First-principles data

[r²SCAN] Pa3Ru7P4 in C2/m, #12: bandwidth of hyperbolic dispersion = 0.00 eV, metric chroma (C*) = 0.0, lightness index L* = 78.8, CIELAB a* = 0.00, yellowness (b*) = 0.0, lowest principal plasma energy = 1.90 eV
[r²SCAN] AlB2-type VB2 in P6/mmm, (11-22) surface: γ_surf = 2.38 J/m²
[r²SCAN] CuSi2P3 in Cc, #9, (010) face: γ_surf = 0.92 J/m²
[optB86b-vdW] La2NBr2F in Ibam, #72: ΔEf = -2.59 eV per atom
[r²SCAN] Ba5Bi3O11 in Amm2, #38: largest site-resolved magnetic moment = 0.16 Bohr magnetons, magnetisation μ0M = 0.00 T, absolute spin polarisation at the Fermi level = 0.00 %, magnetic energy difference ΔE = E_other − EFM (lowest-energy other order) = -7 meV per magnetic atom
[r²SCAN] Th3Si2S in Immm, #71, (103) face: γ_surf = 0.94 J/m²
[r2SCAN+rVV10] Nb6MoRu in R-3m, (02-21) surface: γ_surf = 3.10 J/m²
[r²SCAN] Sc2Mg2Ag in I4/mmm, #139: shear modulus = 31 GPa, elastic modulus (E) = 79 GPa